Sc2Co21B6 (Fm-3m): theory against experiment

Lattice constant a. Calculations give 10.54 Å with DFT-PBE. Measurements give 10.546 Å (Cr23C6 type (tau)) and 10.542 Å (W2Cr21B6 type (tau)).